At the r2SCAN level, Fe4Be21B3 in R-3m, no. 166 shows an average volume per atom of 7.8 Å³/atom. According to r2SCAN, Ba4Gd3Y5O15 in Pm, no. 6 has an average volume per atom of 16.5 Å³/atom. According to r2SCAN, Ta2Ni3CuGa2 in Pn-3m, no. 224 has an average volume per atom of 13.2 Å³/atom. According to r²SCAN+rVV10, MnRh2O5H in P-6m2, no. 187 has an average volume per atom of 9.8 Å³/atom.